Computed values

Within r²SCAN ΔSCF on r²SCAN+rVV10 geometries, a surface Sn atom (bonded to 5 O; 1.6 Å below the surface's top heavy atom; one of 6 alike) of bare (110) surface of rutile SnO2 (remark: its lab check passed, but had no case like this) is found to have an initial-state component of the Sn 3d5/2 binding energy shift with respect to the substrate line of 0.78 eV.
A Sn atom (in C6H20N3Sn, which has no bond to the surface; bonded to 3 N) of reacted Sn(NMe2)4 (split into C6H20N3Sn (with H2 from the slab, with no bond to the surface) and C2H7N (with H from the slab, with no bond to the surface)) on TiN(111) with a complete O monolayer at the would-be N positions and 1/3 ML of H bound to O (1.08 nm⁻² coverage) was studied in r²SCAN ΔSCF on r²SCAN+rVV10 geometries (remark: not checked against measurements; an idealized termination; other products may be lower), where its initial-state part of the Sn 3d5/2 shift (relative to Sn bonded to 4 N in gaseous Sn(NMe2)4, after adding the adsorbate-free surface's work function) equals -0.25 eV.
A Sn atom (in C6H20HfN3O3Sn; bonded to 3 O and N, and to 2 O of the surface) of the adsorbed product of the step Sn-O-H* + Hf(NMe2)4 → Sn-O-Hf(NMe2)3* + HNMe2 (earlier: SnCl4 binds at O-H and loses Cl as HCl, then H2O replaces the grafted group's Cl with OH, releasing HCl (three times)) on α-cristobalite SiO2(101) with 4.9 single silanols per nm² (coverage 0.61 per nm²) was studied in r²SCAN ΔSCF on r²SCAN+rVV10 geometries (remark: not checked against measurements; the product may have lower forms), where its initial-state Sn 3d5/2 chemical shift referenced to Sn bonded to 4 Cl atoms in the free SnCl4 molecule equals -1.46 eV.